Simulation summary

Task: estimate the SOGGA result for Li3Tl (No. 225) (remark: without LO-TO splitting).
Answer: highest zone-center phonon 357 cm-1